Calculated properties

formula	symmetry	system	theory	remark	result
monoclinic zirconium oxide	-	Au atom occupying a Zr lattice site, charge -2, spin 1/2, about C1 symmetry, nucleus: O with 2 Zr at 1.98 to 2.12 Å and 1 Au at 2.06 Å, 2.06 Å from the atom with the most spin	PBEsol on HSE06 geometries	-	a_iso(¹⁷O) -52.9 MHz; ¹⁷O dipolar hyperfine coupling T (A∥ = a_iso + 2T) -13.9 MHz; nuclear quadrupole coupling constant of ¹⁷O -4.30 MHz; Voronoi spin population of the atom 0.092 electrons
platinum dialuminide	Fm-3m	Zn atom occupying a Pt lattice site, Δμi ≤ 0 and vacancy E_f ≥ 0 as the only bounds on the rich limits, no limits from other compounds	optB86b-vdW on r2SCAN geometries	not checked against measurements	heat of solution of bulk zinc at the Pt-rich limit 2.42 eV; heat of solution of bulk zinc at the Al-rich limit -0.24 eV
amorphous GeSe2 network	-	reaction Ge-Se + HBr → Ge-Br + H-Se of one molecule with one Ge-Se bond, at one 2.51 Å bond picked as typical, with the attacked Ge bonded to 3 Se and 1 Ge, and the leaving Se to 3 Ge at angles of 105° and 111° to the bond, with the molecule beside it, before it reacts	r2SCAN+rVV10	a learned potential made the glass	Ge–Se distance (attacked atom to leaving atom) 2.50 Å; distance of the molecule's bromine atom from the attacked germanium atom 3.84 Å; Br–H distance (Br from the molecule, H the transferred atom) 1.50 Å; distance of the transferred hydrogen atom from the leaving selenium atom 3.33 Å
the product complex of the gas-phase silylation YCp3 + SiH4 → Y(SiH3)Cp2 + CpH	-	singlet	ωB97X-D3(BJ)	-	Y–C distance (bond broken in the reaction) 2.95 Å; Mayer bond order (MBO) of the Y–C bond cleaved during the reaction 0.49; H–Si distance (bond broken in the reaction) 3.19 Å; Mayer bond order (MBO) of the H–Si bond cleaved during the reaction 0.00; yttrium–silicon distance for the bond that the reaction forms 2.84 Å; MBO of the Y–Si bond that forms in the reaction 0.80
gaseous SnH3Me	-	name: trihydrido(methyl)tin	G0W0@ωB97X-D3(BJ)//ωB97X-D3(BJ)	-	binding energy of occupied level 1, counted from the highest, with levels of like energy grouped 10.9 eV
polar orthorhombic (Pca21) ZrO2 with Sc on 6.25% of the cation sites and H on 3.12% of the anion sites	-	0 GPa, Zr30Sc2O62H2 quasirandom supercell, single configuration, single domain, 1-axis on the long axis, 3-axis on the polarization vector as defined from cubic fluorite	HSE	not checked against measurements	d33 -1.3 pm/V; d31 -4.0 pm/V; d32 -2.5 pm/V; d15 -3.9 pm/V; d24 6.5 pm/V; effective piezoelectric coefficient d33,f of a clamped film along c -3.13 pm/V
amorphous gallium zinc oxide with an atomic Ga:Zn ratio of 2:1	-	Ga atom (bonded to 4 O at 1.82 to 1.91 Å) (the lower in coupling of 2 such), quenched structure 8, no defects	HSE06 on r2SCAN geometries	such values missed their lab check; a learned potential made the glass	gallium-71 quadrupolar coupling C_Q 15.9 MHz
amorphous Ta3N5 network	-	reaction Ta-N + HCl → Ta-Cl + H-N of one molecule with one Ta-N bond, breaking one 1.97 Å bond, chosen for its low saddle-point energy, between an attacked Ta with 5 N ligands and a leaving N linking 3 Ta at 100° and 135° to the bond	PBE0-D3(BJ) on r2SCAN+rVV10 geometries	a learned potential made the glass	theoretical Eg (Γ point, unreacted cell without the molecule) 3.08 eV
C2H6 on an a-HfO2 slab with a surface density of 6.7 F per nm²	-	0.84 intact molecules per nm²	ωB97M-V//r2SCAN+rVV10	not checked against measurements; one small patch, and a learned potential made the glass; the surface is metastable, as it has a lower form	E_ads (negative for stable adsorption) -0.51 eV
amorphous gallium zinc oxide with an atomic Ga:Zn ratio of 5:1	-	Ga atom (bonded to 5 O; 3.54 Å from the defect) at an O vacancy holding one H (charge +1; as H on metal; the missing O was bonded to 2 Ga and 1 Zn; nearest metals Ga at 1.6 Å, Zn at 2.3 Å, Ga at 2.8 Å, Ga at 2.8 Å and Ga at 3.2 Å)	HSE06 on r2SCAN geometries	such values missed their lab check; a learned potential made the glass	gallium-71 quadrupolar coupling C_Q -17.3 MHz
low quartz (silicon dioxide)	-	Al–Sn complex (Al_{Si}–Sn_{Si}), charge +1, spin 1, about C1 symmetry, nucleus: Al with 4 O at 1.67 to 1.81 Å, part of the defect, 1.81 Å from the atom with the most spin	HSE	HSE06, which gave the structure, may spread the hole too far	quadrupole coupling constant CQ(²⁷Al) -15.8 MHz; asymmetry parameter η 0.42; Voronoi spin population of the atom -0.019 electrons; l = 0 projected spin population in the atom's PAW sphere -0.007 electrons; site-projected net spin of p character (PAW sphere) -0.014 electrons; d-orbital spin population in the atom's PAW sphere -0.003 electrons
In-substituted rutile TiO2 (24-f.u. supercell, 2 In_Ti, 1 oxygen vacancy)	-	lowest-energy configuration found, zero stress, space group P1	DD-PBE0 on r2SCAN+rVV10 geometries	not checked against measurements; the rutile cell can't hold a distortion that may lower it	theoretical energy gap 3.38 eV
hydroxylated α-Al2O3(0001) surface with 15.3 bridging OH groups per nm²	-	surface O atom (bonded to H and 2 Al, and to Ti of the adsorbate; level with the adsorbate-free surface's top heavy atom) beside the adsorbed product of the step O-H* + O-TiCl3* → (O)2TiCl2* + HCl (earlier: TiCl4 binds at O-H and loses Cl as HCl), coverage 0.73 × 10¹⁴ cm⁻²	PBEsol ΔSCF on r2SCAN+rVV10 geometries	its lab check passed, but had no case like this; the product may have lower forms	O 1s BE (vs. E_vac of the adsorbate-free surface, one-point calibration to experiment) 536.21 eV; ΔBE(O 1s) vs. the substrate peak 1.87 eV
wurtzite aluminium nitride	P63mc	B–vacancy complex (B_{Al}–V_{Al}), charge -3, C1 symmetry, local vibrational mode: the only one, mainly a stretch of N-B	RPBE at r2SCAN's lattice	the structure may be metastable in r2SCAN	harmonic wavenumber ν̃ 966 cm^-1
In4AsP3	P-43m	interstitial Li, an ordered alloy	r2SCAN+rVV10	-	Bader charge of the Li atom in charge state +1 0.87 e
amorphous TiSi2O6 network	-	one triplet O2 molecule, at one cell's bottleneck, in a ring of 1 Ti, 7 Si and 8 O atoms, centred 1.69 Å from the nearest atom of the undisturbed glass, closest contact O to O 2.51 Å	r2SCAN+rVV10	not checked against measurements; a learned potential made the glass; the search can miss sites where the gas takes an electron or reacts	percolation barrier for permeation through the glass, measured from the free gas 0.58 eV; bottleneck energy of the easiest diffusion path through the glass, relative to the most stable site 0.92 eV; change in the permeation barrier due to zero-point motion 0.05 eV